{"compound": "ScInAl2N4", "space_group": "C2/m", "system": "(010) surface, 7.6 Å film", "method": "HISS", "ionisation energy [eV]": 4.86}
{"compound": "Ta8PdIr23", "space_group": "P4/mmm", "method": "DFT (PBEsol)", "DOS within ~0.4 eV of E_F [states/eV per atom]": 0.392}
{"compound": "Ta2PtGe2", "space_group": "C2/m", "method": "DFT (r2SCAN)", "DOS within ~0.4 eV of E_F [states/eV per atom]": 0.302, "shear modulus (VRH average) [GPa]": 49.33, "Young's modulus E in the Hill approximation [GPa]": 136.0, "Poisson's ratio from the Hill-averaged bulk and shear moduli": 0.378, "polycrystalline longitudinal elastic wave velocity v_l [km/s]": 4.224, "speed of sound (shear waves, polycrystal) [km/s]": 1.870}
{"compound": "tetragonal Mg4In2N", "space_group": "I4_1/amd, tetragonal", "system": "(110) slab, 6.2 Å thick", "method": "hybrid DFT (HSE06)", "remark": "doubtful: it includes the strain energy of another functional's geometry", "surface formation energy [J m⁻²]": 0.99}